| Crystal | Symmetry | Case | Functional | Result |
|---|---|---|---|---|
| TlNiVBr6 | C2 | - | r2SCAN+U+rVV10 | EFG Vzz (V) -6.20 ×10²¹ V/m²; V-site field-gradient asymmetry parameter 0.94; size of the V NMR quadrupolar coupling CQ 7.79 MHz; highest NQR transition frequency for V 1.51 MHz |
| C18H24CuN12O10V2 | P-1 | - | HSE06 | calculated band gap Eg 4.3 eV |
| MnInAlTe4 | I-4 | - | r2SCAN+rVV10 | mh* (ab plane) 1.8 m_e; hole effective mass along [001] 1.3 m_e |
| LaPt4Sn12 | Im-3 | recoil-free γ-ray resonance absorption by tin-119 | r2SCAN | tin isomer shift referenced to SnO2 or CaSnO3 2.12 mm/s; Sn Mössbauer ΔEQ -0.88 mm/s; EFG Vzz (Sn) 9.68 ×10²¹ V/m²; Sn-site field-gradient asymmetry parameter 0.78 |